We ran r²SCAN+rVV10 on a vacuum-separated Hf0.5Zr0.5O2 (001) slab containing 2 cation planes and constructed from the non-centrosymmetric orthorhombic structure (space group Pca2_1) (polar axis c, Hf and Zr in alternate planes, with 2 × (O replaced by 2 F) on each face per 26 Å² cell, faces named by its polarization as cut) (remark: not checked against measurements; the film left that phase as it relaxed, and what it became depends on the search) and found that its average bond length of 2-fold coordinated F at the positive polar surface is 2.11 Å, its ⟨q_Bader⟩ of F_2c at the positive polar surface is -0.74 e, its average bond length of 3-fold coordinated O at the positive polar surface is 2.07 Å and its ⟨q_Bader⟩ of O_3c at the positive polar surface is -1.28 e.